Relaxed structures from a DFT study of these cases:
- Ge2H6 adsorbed on Si(110), with one H on each top Si atom
- the reaction Ge2H6 → GeH2(GeH3)* + H* (opening one of the surface's Si-Si bonds) on Si(110), with one H on each top Si atom
- the reaction Si-H* + Ge2H6 → Si-GeH3* + GeH4 on Si(110), with one H on each top Si atom
- the reaction Si-H* + Ge2H6 → Si-GeH2(GeH3)* + H2 on Si(110), with one H on each top Si atom

They can include metastable forms and reference structures, such as a clean host or a free molecule. Learned potentials proposed many of the starting structures, and made any amorphous part.

A slab (Ge2H28Si60), relaxed in r2SCAN+rVV10 with the first 24 atoms held:
90
Lattice="11.531 0 0 0 10.8715 0 0 0 30" pbc="T T F"
H 0 0.874 6
H 3.844 0.874 6
H 7.687 0.874 6
H 1.922 3.203 6
H 5.766 3.203 6
H 9.609 3.203 6
H 0 6.31 6
H 3.844 6.31 6
H 7.687 6.31 6
H 1.922 8.639 6
H 5.766 8.639 6
H 9.609 8.639 6
Si 0 0 7.214
Si 3.844 0 7.214
Si 7.687 0 7.214
Si 1.922 4.077 7.214
Si 5.766 4.077 7.214
Si 9.609 4.077 7.214
Si 0 5.436 7.214
Si 3.844 5.436 7.214
Si 7.687 5.436 7.214
Si 1.922 9.513 7.214
Si 5.766 9.513 7.214
Si 9.609 9.513 7.214
Si 3.845 1.36 9.127
Si 7.689 1.357 9.128
Si 11.529 1.356 9.13
Si 1.921 2.715 9.127
Si 5.767 2.717 9.129
Si 9.609 2.717 9.128
Si 3.843 6.798 9.127
Si 7.689 6.796 9.129
Si 11.53 6.8 9.121
Si 1.922 8.155 9.128
Si 5.767 8.153 9.127
Si 9.608 8.159 9.141
Si 7.69 0.001 11.049
Si 1.922 4.079 11.043
Si 5.764 4.082 11.045
Si 9.61 4.079 11.045
Si -0.001 5.436 11.03
Si 3.842 5.439 11.045
Si 7.688 5.437 11.047
Si 1.923 9.514 11.047
Si 5.769 9.512 11.045
Si 3.847 10.869 11.043
Si 9.608 9.507 11.08
Si 11.529 10.869 11.052
Si 0.005 6.791 12.944
Si 0 1.362 12.966
Si 3.845 1.357 12.96
Si 7.685 1.374 12.956
Si 1.926 2.714 12.958
Si 5.761 2.724 12.962
Si 9.612 2.726 12.969
Si 3.844 6.795 12.966
Si 7.683 6.788 12.974
Si 9.608 8.138 13.013
Si 1.922 8.155 12.967
Si 5.766 8.155 12.964
Si 0.021 5.42 14.838
Si 7.694 0.002 14.856
Si 1.935 4.075 14.868
Si 5.764 4.078 14.88
Si 9.619 4.093 14.885
Si 3.848 5.427 14.877
Si 7.685 5.42 14.884
Si 1.918 9.523 14.878
Si 5.769 9.528 14.868
Si 9.61 9.516 14.93
Si 3.843 10.865 14.872
Si 11.526 10.868 14.876
H 0.07 6.345 16.006
H 0 0.868 16.091
H 3.843 0.869 16.084
H 7.69 0.867 16.076
H 1.922 3.207 16.085
H 5.757 3.2 16.09
H 9.632 3.216 16.096
H 3.839 6.298 16.092
H 7.672 6.301 16.093
H 5.755 8.649 16.075
H 1.915 8.65 16.093
Ge 9.36 8.768 17.196
H 7.855 8.598 17.436
H 9.966 5.595 17.897
H 9.753 10.043 17.962
H 0.405 7.045 18.349
Ge 10.416 6.964 18.393
H 9.962 7.125 19.845

A slab (Ge2H28Si60), relaxed in r2SCAN+rVV10 with the first 24 atoms held:
90
Lattice="11.531 0 0 0 10.8715 0 0 0 30" pbc="T T F"
H 0 0.874 6
H 3.844 0.874 6
H 7.687 0.874 6
H 1.922 3.203 6
H 5.766 3.203 6
H 9.609 3.203 6
H 0 6.31 6
H 3.844 6.31 6
H 7.687 6.31 6
H 1.922 8.639 6
H 5.766 8.639 6
H 9.609 8.639 6
Si 0 0 7.214
Si 3.844 0 7.214
Si 7.687 0 7.214
Si 1.922 4.077 7.214
Si 5.766 4.077 7.214
Si 9.609 4.077 7.214
Si 0 5.436 7.214
Si 3.844 5.436 7.214
Si 7.687 5.436 7.214
Si 1.922 9.513 7.214
Si 5.766 9.513 7.214
Si 9.609 9.513 7.214
Si 3.844 1.359 9.128
Si 7.689 1.357 9.129
Si 11.529 1.357 9.128
Si 1.921 2.717 9.127
Si 5.767 2.717 9.128
Si 9.609 2.719 9.129
Si 3.844 6.798 9.126
Si 7.689 6.796 9.128
Si 11.53 6.797 9.127
Si 1.921 8.154 9.127
Si 5.767 8.153 9.127
Si 9.609 8.156 9.138
Si 1.922 4.081 11.042
Si 5.763 4.083 11.042
Si 9.61 4.082 11.047
Si -0.001 5.441 11.046
Si 3.842 5.441 11.044
Si 7.688 5.439 11.048
Si 1.921 9.511 11.047
Si 5.769 9.51 11.046
Si 3.846 10.864 11.041
Si 7.69 10.87 11.049
Si 11.528 10.867 11.044
Si 9.609 9.505 11.073
Si 1.929 2.708 12.948
Si 0 1.365 12.952
Si 3.845 1.35 12.956
Si 7.684 1.376 12.955
Si 5.758 2.72 12.955
Si 9.611 2.728 12.968
Si 0.003 6.791 12.973
Si 3.843 6.795 12.968
Si 7.683 6.789 12.975
Si 9.607 8.144 13.009
Si 1.921 8.155 12.97
Si 5.765 8.154 12.967
Si 7.685 0.013 14.859
Si 11.525 0.004 14.859
Si 1.939 4.058 14.862
Si 5.762 4.072 14.873
Si 9.617 4.088 14.889
Si 0.028 5.405 14.869
Si 3.846 5.419 14.874
Si 7.681 5.414 14.879
Si 1.914 9.527 14.877
Si 5.768 9.529 14.872
Si 9.601 9.535 14.916
Si 3.841 10.865 14.875
H -0.001 0.89 16.064
H 3.844 0.873 16.084
H 7.682 0.874 16.083
H 1.938 3.184 16.075
H 5.757 3.193 16.082
H 9.616 3.206 16.096
H 0.093 6.271 16.081
H 3.835 6.286 16.092
H 7.648 6.289 16.09
H 1.904 8.653 16.09
H 5.764 8.653 16.083
Ge 9.449 8.604 17.116
H 9.983 7.183 17.267
H 7.97 8.577 17.514
H 0.57 10.071 18.358
H 10.073 0.608 18.541
Ge 10.605 10.055 18.654
H 10.396 9.566 20.085

A slab (Ge2H30Si60), relaxed in r2SCAN+rVV10 with the first 24 atoms held:
92
Lattice="11.531 0 0 0 10.8715 0 0 0 30" pbc="T T F"
H 0 0.874 6
H 3.844 0.874 6
H 7.687 0.874 6
H 1.922 3.203 6
H 5.766 3.203 6
H 9.609 3.203 6
H 0 6.309 6
H 3.844 6.309 6
H 7.687 6.309 6
H 1.922 8.639 6
H 5.766 8.639 6
H 9.609 8.639 6
Si 0 0 7.214
Si 3.844 0 7.214
Si 7.687 0 7.214
Si 1.922 4.077 7.214
Si 5.766 4.077 7.214
Si 9.609 4.077 7.214
Si 0 5.436 7.214
Si 3.844 5.436 7.214
Si 7.687 5.436 7.214
Si 1.922 9.513 7.214
Si 5.766 9.513 7.214
Si 9.609 9.513 7.214
Si 0 1.359 9.129
Si 3.843 1.359 9.128
Si 7.687 1.359 9.129
Si 1.921 2.718 9.128
Si 5.765 2.717 9.129
Si 9.609 2.717 9.127
Si 0 6.796 9.128
Si 3.843 6.795 9.129
Si 7.687 6.796 9.126
Si 1.922 8.154 9.129
Si 5.765 8.154 9.128
Si 9.609 8.154 9.129
Si -0.001 0.001 11.049
Si 3.843 0.001 11.048
Si 1.92 4.077 11.048
Si 5.764 4.076 11.049
Si 9.609 4.076 11.045
Si 3.842 5.435 11.047
Si 7.686 5.434 11.041
Si 11.53 5.435 11.047
Si 1.921 9.514 11.048
Si 5.765 9.514 11.046
Si 9.608 9.514 11.048
Si 7.686 0.002 11.05
Si 3.843 1.362 12.968
Si 7.686 1.359 12.974
Si 11.529 1.358 12.969
Si 1.92 2.719 12.968
Si 5.765 2.721 12.973
Si 9.608 2.72 12.966
Si 3.842 6.795 12.966
Si 7.687 6.794 12.957
Si 11.529 6.794 12.966
Si 1.92 8.154 12.968
Si 5.764 8.153 12.963
Si 9.608 8.153 12.967
Si 1.921 4.086 14.879
Si 5.763 4.091 14.886
Si 9.612 4.085 14.879
Si 0 5.43 14.88
Si 3.841 5.432 14.879
Si 7.689 5.427 14.867
Si 1.92 9.521 14.878
Si 5.761 9.518 14.874
Si 9.607 9.516 14.881
Si 3.842 10.863 14.876
Si 7.685 10.859 14.885
Si 11.527 10.861 14.88
H 3.844 0.864 16.091
H 7.684 0.861 16.099
H 11.527 0.863 16.094
H 1.921 3.213 16.093
H 5.765 3.216 16.098
H 9.611 3.199 16.083
H 0.003 6.309 16.089
H 3.834 6.311 16.089
H 7.694 6.333 16.058
H 1.922 8.648 16.092
H 5.751 8.638 16.081
H 9.61 8.636 16.092
H 9.691 5.524 18.048
H 5.659 6.768 18.042
H 7.745 4.006 18.13
H 7.594 8.299 18.191
Ge 8.413 5.196 18.813
Ge 6.925 7.087 18.831
H 8.793 4.787 20.233
H 6.527 7.449 20.258
